compound & space group & theory & mean atomic volume [Å3/atom] \\
\hline
Ge₃Sn & P3̄m1 & PET-OMat-S (machine-learned potential) & 27.0 \\
Na₂EuCP₂ & P2₁/c & PBE+U & 23.9 \\